plumbous sulfate, freestanding sheet / DFT (PBEsol) / mean nearest-neighbour distance 1.647 Å / height difference Δz between the highest and lowest atoms 2.566 Å / lattice constant a 8.755 Å / cell length b 10.18 Å / mean bond length between the Pb site and its 3 nearest neighbours 2.478 Å